HSEsol gives AlPt<sub>2</sub>CdBa in #119 (remark: without LO-TO splitting) a maximum zone-center phonon frequency (no LO-TO splitting) of 225 cm^-1.